Pb5Sn7Au2Ni6 (space group Pm)
functional: HSEsol
remark: doubtful: it includes the strain energy of another functional's geometry
energy of mixing from Ni3AuSn6 and Ni3AuPb6 in the R-3m structure: 17.92 meV/atom

Pb3Sn9Au2Ni6 (space group Pm)
functional: HSE
remark: doubtful: it includes the strain energy of another functional's geometry
energy of mixing from Ni3AuSn6 and Ni3AuPb6 in the R-3m structure: 14.56 meV/atom